DFT results

Task: estimate the HSE06 result for the anatase titanium dioxide(110) surface in I41/amd (6.7 Å film).
Answer: theoretical direct band gap 3.693 eV
In the lab, bulk TiO2 (anatase, I41/amd) shows a smallest direct gap of 3.5 eV.

Q: What does PBE+D3(BJ) give for monoclinic Sn5S9Se in Cm?
A: The E_f is -0.51 eV/atom.

Q: What does GGA-PBE give for a S-for-N substitution (S_N) in tetragonal Ga2NP in P-4m2 (1 in 8) (remark: doubtful: it includes the strain energy of another functional's geometry)?
A: The energy of substitution is -1.36 eV.

Task: estimate the HSE06@PBE result for the zinc-blende magnesium selenide(110) surface (6.3 Å film).
Answer: ionization potential (IP) 6.61 eV

Q: What does MACE-MPA-0 (machine-learned potential) give for a nanosheet of monoclinic YScCl2 in P2/m (1 layer) (remark: doubtful: it includes the strain energy of another functional's geometry)?
A: The E_f is -1.52 eV/atom.

Q: What does r2SCAN+D4 give for triclinic In3Al6CN8 in P1 (far pair) (remark: doubtful: it includes the strain energy of another functional's geometry)?
A: The defect–defect interaction energy (negative if attractive) is -0.066 eV.

Task: estimate the GGA-PBE result for the (001) surface of IrRu2NiGe2 in P-4m2 (18.7 Å film).
Answer: density of states N(E) averaged over approximately E_F ± 0.2 eV 1.425 states/eV per atom

Task: estimate the r²SCAN result for a Li-for-Cu substitution (Li_Cu) in tetragonal SrCu2As2 in I4/mmm (1 in 10).
Answer: density of states N(E) averaged over approximately E_F ± 0.4 eV 0.318 states/eV per atom

Q: What does GGA-PBEsol give for the (11-20) surface of Ni2SbAs in P-6m2 (7.5 Å film)?
A: The surface formation energy is 1.11 J m⁻².

Task: estimate the GGA-PBEsol result for the beta-ThNi2P2(100) surface (8.1 Å film).
Answer: surface formation energy 1.41 J m⁻²

Task: estimate the GGA-PBE result for the rock-salt barium selenide(110) surface in Fm-3m (6.9 Å film) (remark: doubtful: it includes the strain energy of another functional's geometry).
Answer: surface formation energy 0.65 J m⁻²

Task: estimate the GGA-PBE result for a (11-20) thin film of MgBi (about 9 Å thick, with Cd for the outermost Mg).
Answer: density of states N(E) averaged over approximately E_F ± 0.2 eV 0.298 states/eV per atom